Within HSE06+D3, chalcopyrite In0.5Ga0.5P in I-42d is found to have a net magnetic moment of 0.00 μB per atom. Within DFT-r2SCAN, La3Re2O10 in C2/m is found to have a bulk modulus of 133 GPa.